When the gas-phase protolysis NbHCl4 + H2 → NbH2Cl3 + HCl is calculated with ωB97X-D3(BJ), the Nb-Cl distance (reacting bond in the first reactant) is 2.25 Å, the Nb-Cl Mayer bond order (reacting bond in the first reactant) is 1.14, the Hirshfeld charge on the Nb in the first reactant is 0.70 e, the H-H distance (reacting bond in the second reactant) is 0.76 Å and the H-H Mayer bond order (reacting bond in the second reactant) is 1.00. We ran ωB97X-D3(BJ) on the first-order saddle point on the gas-phase ligand-exchange pathway from NbH₃Cl₂ + SiH₄ to NbH₄Cl + SiH₃Cl (singlet reaction channel) and found that its Nb-Cl distance (breaking bond) is 2.51 Å, its Nb-Cl Mayer bond order (breaking bond) is 0.56, its Si-H distance (breaking bond) is 1.63 Å, its Si-H Mayer bond order (breaking bond) is 0.53, its Nb-H distance (forming bond) is 1.87 Å and its Nb-H Mayer bond order (forming bond) is 0.41.